| Compound | Case | Theory | Remark | Weakest principal silicon-29 hyperfine coupling [MHz] | ²⁹Si principal hyperfine coupling constant (intermediate in magnitude) [MHz] | ²⁹Si principal hyperfine coupling constant of largest magnitude [MHz] |
|---|---|---|---|---|---|---|
| 4H-carborundum | O incorporated on the C sublattice complexed with a Si-on-C antisite, 4H polytype, charge +1, spin 1/2, on the hexagonal site of C and the quasi-cubic site of C, about Cs symmetry, nucleus: Si with 4 C at 1.88 to 1.89 Å, 2.94 Å from the atom with the most spin | HSE06 hybrid DFT | this charge is never the stable one; the isotropic part lacks core polarization | -25.1 | -26.2 | -32.5 |
| elemental silicon-I | substitutional Ga complexed with substitutional Se, charge 0, spin 1/2, about C3v symmetry, nucleus: Si with 4 Si at 2.35 to 2.36 Å, 3.72 Å from the atom with the most spin, mean of 6 alike | HSE06 hybrid DFT | probably depends on the cell's size; the isotropic part lacks core polarization | -14.5 | -15.5 | -17.4 |